Calculated properties

Within LAK, ordered Ga0.25Al0.75As0.5P0.25Sb0.25 (Pm) is found to have a calculated bandgap energy of 0.8 eV.

Within RPA@r2SCAN, Sc2O2Te (P-3m1) is found to have a formation energy from the elements of -2.9 eV per atom.

Rb2AuH5 (I4mm) (under biaxial strain of +3.6% in the (001) plane) was studied in WC (remark: without LO-TO splitting), where its ω_max(Γ) equals 2039 cm-1.

Within HSE06, ordered CdSe0.6Te0.4 (R3m) (remark: without LO-TO splitting) is found to have an ω_max(Γ) of 194 cm-1.

LaFeMnSi2 (I-4m2) was studied in HSE06 (remark: doubtful), where its average volume per atom equals 19 Å³ per atom.

CClF3 (Cmc2_1) (pressurized to 6 GPa) was studied in HSE06+D3 (remark: without LO-TO splitting), where its ω_max(Γ) equals 1215 cm-1.

Within LDA, ω-Zr (P6/mmm) is found to have a lowest optical-branch frequency at the BZ center (negative for an imaginary mode) of 60.90 cm-1.

BaSeBr (Immm) (lattice fixed to that of BaSeI) was studied in PBEsol, where its lowest optical-branch frequency at the BZ center (negative for an imaginary mode) equals 30.56 cm-1, its average ε_∞ equals 3.661 and its orientationally averaged refractive index in the long-wavelength limit equals 1.913.